First-principles data

CoSi2 (Fm-3m, #225), freestanding [100]-oriented nanowire, 1.2 nm in diameter,, wire stoichiometry Co16Si32, 48 atoms in the 1D unit cell; PBEsol on rescaled r²SCAN geometries (remark: functionals differ widely on its moments; its moments gain little, and may vanish with more k-points); largest atomic magnetic moment: 0.00 μB
CoSi (P213, #198), suspended (100)-oriented film, 1.1 nm in thickness,, thickness 20 atomic layers, two mixed Co/Si surfaces, each cut 1.32 Å above the underlying Co/Si layer; r²SCAN (remark: magnetic here, unlike the bulk, perhaps spuriously; functionals differ widely on its moments); largest atomic magnetic moment: 1.33 μB; lowest atomic magnetic moment (negative if opposed to the largest): -1.19 μB; net sum of the atomic magnetic moments (per 20-atom cell): 0.65 μB
Al3Sc (Pm-3m, #221), suspended (110)-oriented film, 0.43 nm in thickness,, 3 atomic planes, top and bottom surfaces terminated by aluminum; r²SCAN (remark: magnetic here, unlike the bulk, perhaps spuriously; functionals differ widely on its moments); largest atomic magnetic moment: 0.19 μB; lowest atomic magnetic moment (negative if opposed to the largest): -0.01 μB; net sum of the atomic magnetic moments (per 6-atom cell): 0.22 μB
Rh (Fm-3m), free-standing 0.76 nm thick (100) film, 4 atomic layers, with 6.9 F atoms/nm² adsorbed in an ordered layer on the top face; PBEsol on rescaled r²SCAN geometries (remark: functionals differ widely on its moments); largest atomic magnetic moment: 0.00 μB
Ru (P63/mmc), free-standing 0.94 nm diameter [10-10] nanowire, 24 atoms per repeat; RPBE on rescaled r²SCAN geometries (remark: functionals differ widely on its moments); largest atomic magnetic moment: 0.42 μB; lowest atomic magnetic moment (negative if opposed to the largest): -0.01 μB; net sum of the atomic magnetic moments (per 24-atom cell): 2.32 μB
RuSi (Pm-3m, #221), freestanding [110]-oriented nanowire, 0.78 nm in diameter,, wire stoichiometry Ru8Si8, 16 atoms in the 1D unit cell; r²SCAN (remark: magnetic here, unlike the bulk, perhaps spuriously); largest atomic magnetic moment: 0.38 μB; lowest atomic magnetic moment (negative if opposed to the largest): -0.04 μB; net sum of the atomic magnetic moments (per 16-atom cell): 1.92 μB
Si2V (P6222, #180), suspended (0001)-oriented film, 0.63 nm in thickness,, number of atomic layers N = 3; RPBE on rescaled r²SCAN geometries; largest atomic magnetic moment: 1.22 μB; lowest atomic magnetic moment (negative if opposed to the largest): -0.02 μB; net sum of the atomic magnetic moments (per 9-atom cell): 2.63 μB
TaP (I41md), free-standing 0.98 nm diameter [100] nanowire, 16 atoms per repeat, as Ta8P8; r²SCAN (remark: magnetic here, unlike the bulk, perhaps spuriously); largest atomic magnetic moment: 0.45 μB; lowest atomic magnetic moment (negative if opposed to the largest): -0.05 μB; net sum of the atomic magnetic moments (per 16-atom cell): 0.74 μB
IrSi (Pnma), free-standing 0.42 nm diameter [001] nanowire, 6 atoms per repeat, as Ir3Si3; PBEsol on rescaled r²SCAN geometries (remark: partly reconstructed from the ideal cut); largest atomic magnetic moment: 0.32 μB; lowest atomic magnetic moment (negative if opposed to the largest): 0.01 μB; net sum of the atomic magnetic moments (per 6-atom cell): 0.70 μB
Co (Fm-3m), free-standing 1.2 nm thick (111) film, 6 atomic layers; r²SCAN on rescaled PBEsol geometries; largest atomic magnetic moment: 1.91 μB; lowest atomic magnetic moment (negative if opposed to the largest): 1.88 μB; net sum of the atomic magnetic moments (per 6-atom cell): 11.34 μB
Ta (Im-3m, #229), freestanding [111]-oriented nanowire, 1.24 nm in diameter,, periodic cell containing 19 atoms; RPBE on rescaled r²SCAN geometries (remark: functionals differ widely on its moments); largest atomic magnetic moment: 0.00 μB
NZr (Fm-3m, #225), suspended (111)-oriented film, 0.66 nm in thickness,, 5 atomic planes, top and bottom surfaces terminated by zirconium; PBEsol on rescaled r²SCAN geometries; largest atomic magnetic moment: 0.41 μB; lowest atomic magnetic moment (negative if opposed to the largest): -0.03 μB; net sum of the atomic magnetic moments (per 5-atom cell): 0.79 μB
Cu (Fm-3m, #225), suspended (111)-oriented film, 0.62 nm in thickness,, slab of 3 atomic layers, ordered O adlayer (9 atoms/nm²) on the top surface; RPBE on rescaled r²SCAN geometries (remark: functionals differ widely on its moments); largest atomic magnetic moment: 0.17 μB; lowest atomic magnetic moment (negative if opposed to the largest): 0.00 μB; net sum of the atomic magnetic moments (per 7-atom cell): 0.31 μB
Al3Ti (I4/mmm, #139), freestanding [001]-oriented nanowire, 0.61 nm in diameter,, D022 structure, 16 atoms per repeat, as Al12Ti4; RPBE on rescaled r²SCAN geometries (remark: partly reconstructed from the ideal cut); largest atomic magnetic moment: 1.08 μB; lowest atomic magnetic moment (negative if opposed to the largest): -0.56 μB; net sum of the atomic magnetic moments (per 16-atom cell): 1.72 μB
RuAl (Pm-3m), free-standing 0.43 nm thick (111) film, 5 atomic layers, both faces Al-terminated; RPBE on rescaled r²SCAN geometries (remark: functionals differ widely on its moments); largest atomic magnetic moment: 0.00 μB
TiN (Fm-3m), free-standing 0.49 nm diameter [110] nanowire, 6 atoms per repeat, as Ti3N3; PBEsol on rescaled r²SCAN geometries; largest atomic magnetic moment: 0.48 μB; lowest atomic magnetic moment (negative if opposed to the largest): -0.03 μB; net sum of the atomic magnetic moments (per 6-atom cell): 0.91 μB